Calculated properties

Ta (tantalum) (Im-3m, no. 229), Ni solute substituting for Ta at the 71° mixed dislocation with Burgers vector 1/2⟨111⟩, b = 1/2⟨111⟩, line direction ⟨111⟩, slip plane (110), defect spacing of 8.5 Å along the line by DFT (PBEsol) -> shortest bond length of Ni at the dislocation core 2.47 Å, q_Löwdin(Ni) at the dislocation core 0.50 e, distance from the dislocation core center to the most stable site 1.5 Å, excess Voronoi volume of its most stable site in the clean dislocation core -4.4 %
single extra Ni atom in B- and P-containing silicate glass (BPSG) with 3 B and 2 P per 14 Si, q = +2, average of the lowest-energy sites of the cells by DFT (r2SCAN) (remark: this method missed its lab check; the glass is a bond-switching model) -> shortest Ni–X distance (X = any atom) 1.88 Å